Computed values

Task: estimate the r²SCAN result for the random-alloy phase of Nb1.5Bi0.5O5 [C2/c].
Answer: mixing energy 4.2 meV atom⁻¹, symmetric Margules parameter W 0.078 eV per shared site, theoretical density 6.20 g/cm^3 and relative volume deviation from Vegard's law -0.1 %